| compound | space group | system | method | remark | result |
|---|---|---|---|---|---|
| hexagonal AlAsC2Nb4 | P-6m2, #187 | - | SevenNet-0 (machine-learned potential) | - | ΔH_f -0.59 eV/atom |
| orthorhombic CsCuS | Cmcm, #63 | Se_S defect, 1 in 12 | HSE06 | - | ΔE_sub 0.09 eV |
| (010) monoclinic Ba2Bi2In2P surface | C2/m, #12 | 10.8 Å film | PBEsol | - | calculated energy band gap 0.00 eV |
| ScCuSeS | Cm | - | RS-DDH | - | calculated energy band gap 1.60 eV |
| SrCeN2 | R-3m | neutral Sr vacancy, 28-atom cell | HSE06 | - | calculated largest eigenvalue gap in the neighborhood of the Fermi level 1.912 eV; calculated energy gap between occupied and unoccupied states 0.000 eV; net μ_spin per cell 2 Bohr magnetons; maximum local spin moment 0.211 Bohr magnetons |
| orthorhombic SiP2 | Pnma | Ge substituting for P (site 1 of 4), 1 in 32 | r2SCAN+D3(BJ) | - | net μ_spin per cell 1 Bohr magnetons; maximum local spin moment 0.244 Bohr magnetons |
| (10-10) rhombohedral CaScSe2 surface | R-3m, #166 | 3.4 Å film | r²SCAN | - | vacuum work function 3.98 eV |
| (110) tetragonal CoLaPdSb2 surface | P4/nmm, #129 | 9.0 Å film | PBEsol | - | density of states within about 0.2 eV of the Fermi energy 0.700 states/eV per atom |
| TaCuGe | Pnma | neutral Ta-on-Cu antisite, 24-atom cell, from the pure elements | PBEsol | - | formation enthalpy 1.08 eV |
| hexagonal LiPSr | P-6m2, #187 | Lu_Sr defect, 1 in 8 | PBEsol | doubtful | net μ_spin per cell 0.197 Bohr magnetons; maximum local spin moment 0.043 Bohr magnetons |
| hexagonal Al2PdPtZr2 | P-6m2, #187 | Al_Zr[0] defect, 36-atom cell, from the pure elements | LDA | doubtful: it includes the strain energy of another functional's geometry | formation enthalpy 0.90 eV |
| (010) monoclinic AsGa2InSb2 surface | Cm, #8 | 8.6 Å film | r²SCAN | - | calculated energy band gap 1.01 eV |
| (0001) trigonal Al6Cu2Ru surface | P-3m1, #164 | 10.2 Å film | HSE06 | - | vacuum work function 3.98 eV |
| LaCrS3 | Pnma | P substituting for S (next to 2 Cr), 1 in 24 | r²SCAN | - | lattice parameter a 7.887 Å; length of lattice vector b 3.821 Å; lattice parameter c 13.23 Å; average nearest-neighbor distance at the 2-coordinate dopant site 2.414 Å; change in average atomic volume 0.046 % |
| HfZr2NbN4 | P4/mmm | (110) surface, 4.5 Å film | PBEsol | - | density of states within about 0.2 eV of the Fermi energy 0.542 states/eV per atom |
| (100) orthorhombic AuCs3Ge4 surface | Pmmn, #59 | 10.7 Å film | HISS | - | calculated energy band gap 0.63 eV |
| hexagonal ordered YTe0.5Se0.5 | P6_3/mmc, #194 | Y_i[0] defect, 32-atom cell, from the pure elements | PET-OMAD-S (machine-learned potential) | - | formation enthalpy 3.73 eV |
| (11-20) hexagonal CMo2Si surface | P-6m2, #187 | 5.9 Å film | HSE06 | - | calculated energy band gap 0.00 eV |
| Ti2GaC MAX phase | P63/mmc | P substituting for C, 1 in 8 | r2SCAN+D3(BJ) | - | density of states within about 0.4 eV of the Fermi energy 0.386 states/eV per atom |
| monoclinic Al2Hf3InNiRh2 | Cm, #8 | V_Rh[0] defect, 27-atom cell | PBEsol | - | density of states within about 0.4 eV of the Fermi energy 0.535 states/eV per atom |
| tetragonal CoMoNi2 | I4/mmm, #139 | H_i[0] defect, 36-atom cell | BEEF-vdW | - | density of states within about 0.4 eV of the Fermi energy 1.004 states/eV per atom |
| Ti4Nb4Mo7Pb | Immm | close pair | vdW-DF3-opt1 | doubtful: it includes the strain energy of another functional's geometry | E_int of the pair (< 0 for attraction) -0.055 eV |
| Mg2C | Fm-3m | (110) surface, 11.5 Å film | HISS | - | valence band maximum below the vacuum level 4.40 eV |
| (11-20) hexagonal BiFrZn surface | P-6m2, #187 | 7.0 Å film | r²SCAN | - | surface formation energy 0.25 J/m^2 |
| cubic Ba2InO6Os | Fm-3m, #225 | V_In[0] defect, 40-atom cell | GAM | not the ground state; doubtful: the moment doesn't fit the electron count, so bands are partly filled on this k-mesh | net μ_spin per cell 6.011 Bohr magnetons; maximum local spin moment 1.251 Bohr magnetons |
| trigonal LaO6PbSb | P312, #149 | V_O[0] defect, 27-atom cell | HSE06 | - | calculated largest eigenvalue gap in the neighborhood of the Fermi level 2.863 eV; calculated energy gap between occupied and unoccupied states 2.863 eV |
| (110) orthorhombic CaGaIrSn surface | Cmc2_1, #36 | 11.8 Å film | HSEsol+SOC | doubtful | density of states within about 0.2 eV of the Fermi energy 0.342 states/eV per atom |
| hexagonal CuIn | P6_3/mmc, #194 | Ge_In defect, 1 in 12 | r2SCAN+D3(BJ)+SOC | doubtful: the cells may differ in a second way, such as a distortion that only some of them made, so their differences needn't come from the stated change | density of states within about 0.4 eV of the Fermi energy 0.304 states/eV per atom |
| (010) monoclinic Cd4HgS3Te2 surface | Cm, #8 | 6.5 Å film | r²SCAN | - | E_vac − E_CBM 3.88 eV |
| monoclinic ordered W0.5Mo4.5Ge3 | C2, #5 | Nb_Mo defect (6-fold site), 1 in 18 | HSE06 | - | ΔE_sub -0.52 eV |
| orthorhombic In2Mg5Sr | Immm, #71 | - | r²SCAN | - | lattice parameter a 4.593 Å; length of lattice vector b 8.518 Å; lattice parameter c 10.91 Å |
| rhombohedral AlIn3O8Zn2 | R-3m, #166 | V_Zn[0] defect, 28-atom cell | PBEsol | - | calculated energy gap between occupied and unoccupied states 0.000 eV |